DFT results

## BaCuCrAs₂ [I-4m2]
PBEsol results
average DOS within approximately ±0.2 eV of the Fermi level: 0.482 states/eV per atom
spin polarization ratio near the Fermi energy: 85.98 %
polycrystalline shear modulus in the Voigt-Reuss-Hill approximation: 31.32 GPa
Hill-averaged Young's modulus: 80.56 GPa
elastic modulus C11: 114.5 GPa
elastic modulus C12: 27.62 GPa